Formula  Symmetry  System  Theory  Remark  Result
polar orthorhombic (Pca21) HfO2 with La on 6.25% of the cation sites and Ta on 6.25% of the cation sites  -  stress-free, one quasi-random Hf28La2Ta2O64 cell, single domain, axis 1 the long one and 3 along the polarization as counted from fluorite  LDA  not checked against measurements  e33 piezoelectric coefficient -1.64 C/m²; e31 piezoelectric coefficient -1.42 C/m²; e32 piezoelectric coefficient -1.33 C/m²; e15 piezoelectric coefficient -0.16 C/m²; e24 piezoelectric coefficient 0.75 C/m²
free pair of neutral magnesium and germanium atoms  -  lowest electronic state found, head-on collision, by centre-of-mass energy  scalar-relativistic MP2  not checked against measurements  minimum approach distance at an energy of 1000 eV 0.4557 Å; minimum approach distance at an energy of 3000 eV 0.3018 Å
GaInO4Zn  No. 160  silicon at the indium position (SiIn), ordered model, charge +1  PBEsol  its small supercell probably lowers the symmetry  d(Si–O) for the 2 closest O atoms 1.87 Å; Si–O bond-stretching force constant (2 nearest O neighbours) 1.9 eV/Å²; d(Si–O) for the 3rd–5th nearest O atoms 1.88 Å; Si–O stretching force constant for the 3rd to 5th nearest O atoms 1.3 eV/Å²; distance between Si and its 6th closest O neighbour 1.90 Å; bond-stretching force constant k between Si and its 6th closest O atom 0.3 eV/Å²
HNMe2 adsorbed on β-Si3N4(0001) with 6.0 NH2 and 6.0 NH per nm²  -  coverage 0.67 per nm², intact  RPBE-D3//r2SCAN+rVV10  not checked against measurements  adsorption energy E_ads (negative = exothermic) -0.43 eV
AlN(10-10), with one NH2 on each top Al and one H on each top N, after adsorbing 6.5 HCl per nm²  -  reaction HCl(g) → HCl(surface, split or whole), 0.93 nm² cell  r2SCAN+rVV10  not checked against measurements  average ΔE of reaction over the coverage range from zero to the present coverage -1.44 eV; mean energy change of the reaction on going from 4.3 nm⁻² to this coverage -1.18 eV
perovskite CaTiO3 with 1 Al for Ti and 1 interstitial H in 8 formula units  -  lowest arrangement found, stress-free, space group P1, pseudocubic axes a ≤ b ≤ c  PBEsol  not checked against measurements; includes local shifts around the defects  mean Ti polar displacement ⟨ua⟩ 0.009 Å; average polar displacement of Ti along b 0.018 Å; mean Ti polar displacement along the c axis 0.050 Å
Cu(100) with 8.9 F per nm² on its terrace  -  etch step *CuF + *F → CuF2(g) (the Cu is an adatom, and takes F from the terrace), 1.01 nm² cell  RPBE//r2SCAN+rVV10  not checked against measurements  reaction energy to the adsorbed products, before desorption -0.80 eV
Ru(0001) slab with an ordered (2×2) overlayer of O adatoms in threefold hcp positions (¼ monolayer)  -  Mo atom (bonded to 5 Cl, and to O of the surface) of intact adsorbed MoCl5, coverage 0.99 per nm²  RPBE ΔSCF on r2SCAN+rVV10 geometries  not checked against measurements; at best metastable, as a reacted form is lower; about the mean of a spin-split line; less sure for a transition metal in a compound  Mo 3d5/2 binding energy plus the adsorbate-free surface's work function minus the 3d5/2 binding energy of Mo bonded to 6 C in gaseous molybdenum hexacarbonyl -1.06 eV